formula & symmetry & system & theory & remark & result \\
\hline
Pb3CdS2Se2 & R3m & -2.25% biaxial strain in the (11-20) plane & PBEsol & - & hole conductivity effective mass (directional harmonic mean) 0.243 m0; E_strain 7.690 meV/atom; average in-plane normal stress (+ tensile, − compressive) -2.157 GPa \\
HfWO5 & C2/m & -0.5% uniaxial strain along [001] & r²SCAN & doubtful & hole conductivity effective mass (directional harmonic mean) 2.228 m0 \\
CsCrSb2S7 & C2 & - & PBEsol & - & hole conductivity effective mass (directional harmonic mean) 3.364 m0; largest local magnetic moment (spin contribution) 2.635 Bohr magnetons \\
GeS2 & I-42d & - & r²SCAN & doubtful & hole conductivity effective mass (directional harmonic mean) 0.665 m0 \\
C4H4GaI3N2 & P-1 & +0.8% biaxial strain in the (001) plane & rVV10 & doubtful & hole conductivity effective mass (directional harmonic mean) 1.665 m0 \\
Ca4Zr3O10 & I4/mmm & at 4 GPa & r²SCAN & - & hole conductivity effective mass (directional harmonic mean) 1.390 m0 \\
Cu2AgInTiSe4 & P-42m & - & AK13 & doubtful & hole conductivity effective mass (directional harmonic mean) 1.057 m0 \\
MgAl2GeO6 & R3 & on the lattice of MgAl2SnO6 & r²SCAN & - & hole conductivity effective mass (directional harmonic mean) 2.204 m0 \\
CO2 & Cmce & at 1 GPa & optB86b-vdW & - & hole conductivity effective mass (directional harmonic mean) 2.589 m0 \\
K2HgSiTe4 & I-42m & +1.5% uniaxial strain along [001], other dimensions held & PBEsol & doubtful & hole conductivity effective mass (directional harmonic mean) 0.696 m0 \\
C14H24Si2 & C2/m & at 0.5 GPa & AK13 & doubtful & hole conductivity effective mass (directional harmonic mean) 5.071 m0 \\
CSe2 & Pa-3 & at 2 GPa & MS-PBEl & - & hole conductivity effective mass (directional harmonic mean) 0.880 m0 \\